Computed values

| crystal | symmetry | case | theory | result |
|---|---|---|---|---|
| A15 V3Sn | - | no spin | DFT (r2SCAN) | density 7.50 g/cm³; cohesive energy 4.42 eV/atom; states at Fermi level 1.425 per eV per atom |
| Zr2Ir | I4/mcm | - | DFT (LDA) | density 10.80 g/cm³; energy above competing phases 5 meV/atom; states at Fermi level 1.27 per eV per atom |
| MgPt2Ge | Cmcm | - | DFT (r2SCAN) | density 12.56 g/cm³; energy above competing phases 48 meV/atom; cohesive energy 4.89 eV/atom; states at Fermi level 0.23 per eV per atom |
| MgScAlO4 | R3m | - | DFT (r2SCAN) | density 3.54 g/cm³; energy above competing phases 54 meV/atom; cohesive energy 6.33 eV/atom |